Simulation summary

## orthorhombic RhCrZr₂ [Cmmm]
BEEF-vdW results
volume: 17.5 Å³ per atom

## orthorhombic Al₅InP₆ [C222], -0.75% (001) biaxial strain
GGA-PBEsol results
volume: 21.0 Å³ per atom